Computed values

Formula & Space group & Method & Density of states within about 0.2 eV of the Fermi level [states/eV per atom] \\
\hline
trigonal TiCo$_2$As$_2$ & P$\bar{3}$m1 & HSE06 & 0.360 \\